{"compound": "K3CeAc2O6", "space_group": "C2/m", "method": "r²SCAN+U shifted to the HSE06 gap", "n(589 nm, E ⊥ ab)": 1.79, "refractive index at 589 nm for light polarized along a": 1.88, "real part of the refractive index for E ∥ b at 589 nm": 1.88}
{"compound": "rhombohedral Zr2AsS2", "space_group": "R-3m", "method": "r²SCAN+rVV10", "density of states at the Fermi energy [per eV per atom]": 0.42}
{"compound": "orthorhombic Y2Cu2Ga3", "space_group": "Cmcm", "method": "DFT-r2SCAN", "L* (CIELAB colour)": 75, "colour parameter a*": -2, "b*": 1, "C* value in CIELAB color space": 2}
{"compound": "Rb4Ac3PuTe8", "space_group": "R-3m", "method": "r²SCAN+rVV10", "mean Bader basin volume V_Bader of Rb [Å³]": 30.5, "mean Bader basin volume V_Bader of Ac [Å³]": 27.7, "mean Bader basin volume V_Bader of Pu [Å³]": 24.4, "mean Bader basin volume V_Bader of Te [Å³]": 55.1}
{"compound": "orthorhombic Sr5Ga2Bi6", "space_group": "Pbam", "method": "r²SCAN+rVV10", "heat of formation [eV atom⁻¹]": -0.81}
{"compound": "orthorhombic Mg14ZnMnO16", "space_group": "Pmmm", "method": "r²SCAN+U", "volume per atom [Å3/atom]": 9.4}
{"compound": "hexagonal Zr6CrAs2", "space_group": "P-62m", "method": "DFT-r2SCAN", "closest Zr–Cr contact distance [Å]": 2.64, "closest Zr–As contact distance [Å]": 2.85}
{"compound": "cubic MnPtZn2", "space_group": "Fm-3m", "method": "DFT-r2SCAN", "N(EF) with SOC [per eV per atom]": 0.30, "binding energy per atom relative to free atoms (SOC included) [eV atom⁻¹]": 3.27}
{"compound": "orthorhombic ScAlPo3", "space_group": "Ama2", "method": "r²SCAN+rVV10", "Al quadrupolar coupling magnitude [MHz]": 2.68, "highest Al NQR frequency [MHz]": 0.804}
{"compound": "USiPO", "space_group": "Pmc21", "method": "DFT-HSE06", "calculated minimum direct energy gap [eV]": 0.37}
{"compound": "orthorhombic Y2NbRu2", "space_group": "Immm", "method": "DFT-r2SCAN", "calculated band gap Eg [eV]": 0.00}
{"compound": "cubic Sr2InSbO6", "space_group": "Fm-3m", "method": "DFT-r2SCAN", "mean Bader basin volume V_Bader of Sr [Å³]": 16.9, "mean Bader basin volume V_Bader of In [Å³]": 10.4, "mean Bader basin volume V_Bader of Sb [Å³]": 8.3, "mean Bader basin volume V_Bader of O [Å³]": 13.8}
{"compound": "monoclinic SrCa4P8", "space_group": "C2/m", "method": "r²SCAN shifted to the HSE06 gap", "static index of refraction (electronic only)": 2.86, "high-frequency dielectric constant ε∞": 8.18, "refractive index at 589 nm": 3.37, "optical anisotropy Δn in the long-wavelength limit": 0.154, "Δn(589 nm)": 0.281, "direct absorption edge (α = 1 μm⁻¹) [eV]": 2.19}
{"compound": "SrWN3", "space_group": "P1", "method": "r²SCAN + SOC", "r2SCAN-calculated gap including spin-orbit effects [eV]": 1.27}
{"compound": "orthorhombic Sc3Al5", "space_group": "Pnma", "method": "DFT-r2SCAN", "N_3d(EF) of Sc in states/(eV·Sc atom)": 0.77, "N_3p(EF) of Al in states/(eV·Al atom)": 0.26}
{"compound": "monoclinic Na3CeY2Se6", "space_group": "C2/m", "method": "r²SCAN+rVV10", "calculated band gap Eg [eV]": 0.84}
{"compound": "C17H16O4S2", "space_group": "C2/c", "method": "r²SCAN+rVV10", "average QTAIM charge of C [e]": -0.07, "average QTAIM charge of H [e]": 0.08, "average QTAIM charge of O [e]": -1.37, "average QTAIM charge of S [e]": 2.66}
{"compound": "BaAg2SiS4", "space_group": "I222", "method": "DFT-r2SCAN", "Ag 4d electron count per atom (filled states)": 9.8, "centre of gravity of the occupied Ag 4d states with respect to the top of the valence band [eV]": -4.04, "Ba 5p electron count per atom (filled states)": 6.0, "centre of gravity of the occupied Ba 5p states with respect to the top of the valence band [eV]": -13.41, "Si 3p electron count per atom (filled states)": 2.2, "S 3p electron count per atom (filled states)": 4.9}
{"compound": "tetragonal Ca2MgPt3Ga4", "space_group": "P-4m2", "method": "DFT-r2SCAN", "heat of formation [eV atom⁻¹]": -0.82}
{"compound": "trigonal YGaGe", "space_group": "P3m1", "method": "DFT-r2SCAN", "L* (CIELAB colour)": 74, "colour parameter a*": 2, "b*": -2, "C* value in CIELAB color space": 2}
{"compound": "tetragonal LaNi2Ge2", "space_group": "I4/mmm", "method": "DFT-r2SCAN", "closest Ni–Ge contact distance [Å]": 2.37, "closest La–Ni contact distance [Å]": 3.24}
{"compound": "monoclinic KAg3Te2", "space_group": "C2/m", "method": "r²SCAN+rVV10", "calculated band gap Eg [eV]": 0.52}
{"compound": "triclinic CuInIBr3", "space_group": "P1", "method": "r²SCAN+rVV10 shifted to the HSE06 gap", "principal refractive index at 589 nm (38° from b)": 2.10, "refractive index (589 nm, 26° from c)": 2.13, "principal refractive index at 589 nm (64° from b)": 2.20}
{"compound": "tetragonal La2Au3GaAl4", "space_group": "P-4m2", "method": "DFT-r2SCAN", "second-order elastic constant C11 [GPa]": 167, "second-order elastic constant C12 [GPa]": 47.6, "second-order elastic constant C13 [GPa]": 78.3, "second-order elastic constant C33 [GPa]": 146, "second-order elastic constant C44 [GPa]": 50.1, "second-order elastic constant C66 [GPa]": 38.3}
{"compound": "monoclinic La2Fe2Ge2C", "space_group": "C2/m", "method": "DFT-r2SCAN", "remark": "metallic, and in good metals electrons carry most of the heat", "Pugh's ratio B/G": 1.63, "vl [km/s]": 4.67, "transverse wave speed cT [km/s]": 2.71, "average speed of sound [km/s]": 3.01, "θ_Debye [K]": 335, "minimal lattice thermal conductivity (k_min) [W/(m K)]": 0.79}
{"compound": "tetragonal CsBr2", "space_group": "I4/mmm", "method": "r²SCAN+rVV10", "ΔE(VB1–VB2) [eV]": 0.14}
{"compound": "monoclinic Zn2(O2)F4", "space_group": "C2/m", "method": "r²SCAN+rVV10 shifted to the HSE06 gap", "real part of the refractive index at 589 nm with the electric field 34° off the a axis": 1.46, "principal refractive index at 589 nm (29° from b)": 1.48, "refractive index (589 nm, 11° from c)": 1.52}
{"compound": "triclinic NaUO2(AsO4)", "space_group": "P-1", "method": "DFT-r2SCAN", "m*_DOS (electrons) [m_e]": 36, "effective density of states in the conduction band at room temperature [cm^-3]": 5.4e+21, "energy distance from the lowest conduction band to the next [eV]": 0.15, "hole effective mass [m_e]": 6.9, "density of states effective mass of holes [m_e]": 7.0, "valence band effective density of states Nv at room temperature [cm^-3]": 4.6e+20}
{"compound": "orthorhombic BaPt5Si3", "space_group": "Cmcm", "method": "DFT-r2SCAN", "N(EF) with SOC [per eV per atom]": 0.36}
{"compound": "tetragonal Ca2Pd3InGe4", "space_group": "P-4m2", "method": "DFT-r2SCAN", "abs. cross section per particle volume (small sphere in water, 400–700 nm) [μm²/μm³]": 24, "abs. cross section per particle volume (small sphere in water, 700–1350 nm) [μm²/μm³]": 6.1}
{"compound": "Pd5CdP", "space_group": "P4/mmm", "method": "DFT-r2SCAN", "worst-axis ρ0λ [×10⁻¹⁶ Ω m²]": 17.9}
{"compound": "orthorhombic V2Ru", "space_group": "Cmcm", "method": "DFT-r2SCAN", "ε″ (interband, 0.5 eV)": 74, "ε″ (interband, 0.75 eV)": 55, "ε″ (interband, 1 eV)": 42, "ε″ (interband, 1.25 eV)": 39, "ε″ (interband, 1.5 eV)": 36, "ε″ (interband, 2 eV)": 37}